Computed values

crystal	system	method	remark	result
clean (0001) surface of cobalt	Cl atom (in Cl4W; bonded to W, and to 2 Co of the surface; Cl-W 2.43 Å, Cl-surface Co 2.49 to 2.55 Å) of reacted WCl6 (split into Cl4W (on Co) and 2 × Cl (on Co)), surface concentration Γ = 1.19 nm⁻²	PBEsol ΔSCF on r2SCAN+rVV10 geometries	not checked against measurements; other products may be lower	ΔBE(Cl 2p3/2) vs. Cl bonded to W in WCl6(g) (adsorbate-free surface work function Φ added) -1.45 eV
clean (111) surface of palladium	Cl atom (bonded to 3 Pd of the surface; one of 2 alike) of reacted Cl2 (split into 2 × Cl (on Pd)), surface concentration Γ = 0.95 nm⁻²	r2SCAN ΔSCF on r2SCAN+rVV10 geometries	not checked against measurements; other products may be lower	Cl 2p3/2 XPS BE shift (ref. Cl bonded to Cl in Cl2 gas, adsorbate-free surface WF added) -4.63 eV; initial-state term of ΔEB(Cl 2p3/2) relative to Cl bonded to Cl in gaseous Cl2 (adsorbate-free work function φ added to the surface EB) -0.55 eV; final-state part of ΔBE(Cl 2p3/2) vs. Cl bonded to Cl in Cl2(g) (work function Φ of the adsorbate-free surface added) -4.08 eV
hydroxylated m-HfO2(-111) with terminal and bridging OH coverages of 2.3 and 2.3 nm⁻²	Cl atom (bonded to Si; accepting an H bond from O) of intact adsorbed SiMeCl3, surface concentration Γ = 0.76 nm⁻²	PBEsol ΔSCF on r2SCAN+rVV10 geometries	not checked against measurements; at best metastable, as a reacted form is lower	core-level Cl 2p3/2 binding-energy shift (relative to Cl bonded to Si in gaseous SiMeCl3) -2.19 eV
bare β-Si3N4(0001)	Cl atom (in Cl2Si; bonded to Si) of the adsorbed product of the step SiCl3* → SiCl2* + Cl* (earlier: Si2Cl6 dissociates at its bond to SiCl3; SiCl3 = trichlorosilyl), coverage 0.67 per nm²	HSE06 ΔSCF on r2SCAN+rVV10 geometries	not checked against measurements; the surface is metastable, as it has a lower form; the product may have lower forms	chemical shift ΔEb of the chlorine 2p3/2 binding energy relative to chlorine bonded to silicon in Si2Cl6 vapour -1.14 eV